compound; symmetry; case; theory; remark; result
YPSe4; P-1; at 1 GPa; MACE-MPA-0+D3(BJ) (machine-learned potential); -; lowest zone-centre optic mode frequency (negative when imaginary) 38.65 cm⁻¹
ordered LiTlS0.5Te0.5Se; P1; -; HSEsol; -; calculated energy gap 1.56 eV
BaC2N2Se2; C2/c; -; DFT (r2SCAN); -; hole effective mass m_h* harmonically averaged over directions 2.458 mₑ
BAl4As4Sb; I-4m2; +1.5% shear strain between [100] and [001]; DFT (r2SCAN); -; calculated energy gap 0.55 eV
ordered Pd4Te0.5S0.5; P-4; -2.4% biaxial strain in the (001) plane, other dimensions held; DFT (PBEsol); without LO-TO splitting; highest Γ-point phonon frequency 324 cm⁻¹
Dy2CuAu; Fm-3m; -; hybrid DFT (HSE06); -; average volume per atom 22.4 Å³/atom
Co3Si2; R-3m; -; hybrid DFT (HSE06); doubtful; average volume per atom 12.6 Å³/atom
ordered HgS0.2Se0.6Te0.2; Imm2; -; PET-OMat-S (machine-learned potential); -; "G_VRH 14.15 GPa; aggregate Young's modulus Y (VRH) 37.97 GPa; polycrystalline Poisson's ratio ν (Hill average) 0.342; polycrystalline longitudinal sound velocity 2.811 km s⁻¹; transverse sound velocity v_t of the polycrystalline aggregate 1.378 km s⁻¹; Debye temperature Θ_D from the average sound velocity 146.4 K"